| Formula | Space group | System | Theory | Remark | Result |
|---|---|---|---|---|---|
| Rb<sub>2</sub>Mg<sub>2</sub>AsBi | P4mm | - | PET-OMat-S (machine-learned potential) | - | bulk modulus 19 GPa |
| YZnGa<sub>3</sub> | I4mm | - | DFT-r2SCAN | - | resistivity times mean free path, ρλ (along c) 50.57 10⁻¹⁶ Ω m² |
| ZnCd4S2Te3 | R3m | - | LAK | - | theoretical smallest direct gap 0.705 eV |
| SrSnN<sub>2</sub> | I-42d | - | PBEsol+D3(BJ)-ATM | doubtful | static dielectric constant 15.6 |
| Mg<sub>2</sub>La<sub>2</sub>Ag<sub>2</sub>Si<sub>3</sub>Ge | C2 | - | vdW-DF-cx | - | density of states within about 0.2 eV of the Fermi level 0.455 states/eV per atom |
| ScGaAl2N4 | Pm | at 16 GPa | DFT-r2SCAN | - | lattice constant a 4.897 Å; lattice constant b 3.153 Å; lattice constant c 5.567 Å; density 4.340 g/cm³; mean distance to the nearest neighbour 1.869 Å; shortest distance from Ga to its first shell of neighbours 1.909 Å |
| SrMgO<sub>2</sub> | P4/nmm | - | DFT-PBEsol | - | static dielectric constant 23.0 |
| Au<sub>2</sub>CuIn<sub>2</sub>Sn | R3m | - | DFT-r2SCAN | - | volume 21.9 Å³/atom |